* monoclinic ordered Mg0.5Cd0.5Se [Pc]: r2SCAN+rVV10 bulk modulus B0 46 GPa
* monoclinic LiCrP2O7 [P2_1]: r2SCAN+U bulk modulus B0 77 GPa
* MgNi2Sn2 [Pmmn]: r2SCAN meta-GGA bulk modulus B0 102 GPa
* monoclinic BaMg3Al2 [C2/m]: r2SCAN meta-GGA bulk modulus B0 37 GPa
* monoclinic Hf3Se4 [C2/m]: r2SCAN meta-GGA bulk modulus B0 86 GPa
* tetragonal Nb3Rh2Ir [P4/mmm]: r2SCAN meta-GGA bulk modulus B0 249 GPa
* rhombohedral BaPtF [R-3m]: r2SCAN meta-GGA bulk modulus B0 76 GPa
* orthorhombic Ni(IO3)2·2H2O [Pbca]: r2SCAN+rVV10 bulk modulus B0 29 GPa